DFT results

compound, system, theory, remark, result
the reaction Rh(CH2CHCH2)3* → Rh(CH2CHCH2)2* + CH2CHCH2* on Rh(111) precovered with 3.8 NH per nm², 1.57 nm² cell, harmonic transition-state theory on RPBE//rev-vdW-DF2, "only an estimate, as no saddle converged; may be too fast, as any rise to the separated fragments isn't counted; the reactant is unbound in this method, so this means little", log10(kf/s⁻¹) at 200 °C 12.9; log10(kf/s⁻¹) at 300 °C 13.0; log10(kf/s⁻¹) at 400 °C 13.0
the reaction HCHO* → HCO* + H* on Ir(111) precovered with 1.9 hfac per nm², "1.61 nm² cell, hfac: hexafluoroacetylacetonate", harmonic transition-state theory on r²SCAN+rVV10//rev-vdW-DF2, the same calculation in rev-vdW-DF2 missed its lab check on clean surfaces' barriers; the saddle is mainly another motion than the bond's breaking, "log10(kf/s⁻¹) at 200 °C 11.6; log10(kf/s⁻¹) at 300 °C 11.9; log10(kf/s⁻¹) at 400 °C 12.0; log10 kb (s⁻¹ per site, unit coverages) at 300 °C 5.0"
"CH3CH2OH* → CH3CHOH* + H*, Ru(0001), 3.1 Me-amd nm⁻² precoverage", "1.59 nm² cell, Me-amd: N,N'-dimethylacetamidinate", harmonic transition-state theory on rev-vdW-DF2, this method missed its lab check on clean surfaces' barriers, "log10(kf/s⁻¹) at 200 °C 2.3; log10(kf/s⁻¹) at 300 °C 4.0; log10(kf/s⁻¹) at 400 °C 5.2; log10 kb (s⁻¹ per site, unit coverages) at 300 °C 7.7; log10 of the reactive sticking coefficient at 300 °C, neglecting site blocking by the layer -8.7"